Calculated properties

r2SCAN+rVV10 gives InSnF3 (No. 8) an effective electron mass m*e (∥ [10−1]) of 0.61 m_0, an electron effective mass me* along the b direction of 0.66 m_0 and an electron effective mass in a direction tilted 22 degrees from the perpendicular to the ab plane of 0.93 m_0. r2SCAN+rVV10 gives ordered Ba0.5Sr0.5As3 (No. 8) a maximum ρλ over the transport axes of 754 ×10⁻¹⁶ Ω m². DFT (r2SCAN) predicts that LiPa2O5 (No. 15) has a Bader partial charge averaged over Li sites of 0.89 e, a Bader partial charge averaged over Pa sites of 2.84 e and a Bader partial charge averaged over O sites of -1.32 e. DFT (r2SCAN) predicts that La2Pd6Sb3 (No. 189) has a Bader partial charge averaged over La sites of 1.62 e, a Bader partial charge averaged over Pd sites of -0.50 e and a Bader partial charge averaged over Sb sites of -0.08 e. DFT (r2SCAN) gives Rh2Cu (No. 12) a μ_Cu of 0.09 μB. DFT (r2SCAN) gives Er2NiAs2 (P63/mmc) a nickel electric field gradient (Vzz) of 3.43 ×10²¹ V/m², an EFG asymmetry parameter η at the Ni site of 0.00, an absolute value of the nuclear quadrupole coupling constant of nickel of 13.4 MHz and a highest-frequency Ni NQR line of 6.71 MHz. DFT (r2SCAN) gives C14 Laves phase ThMn2 (No. 194) a fractional change in magnetic moment per fractional change in volume of 0.73 and a K of 61.1 GPa. r2SCAN+U gives NiScAlO4 (No. 74) a mean Ni Bader volume of 8.7 Å³, a mean Sc Bader volume of 7.9 Å³, a mean Al Bader volume of 3.8 Å³ and a mean O Bader volume of 13.2 Å³.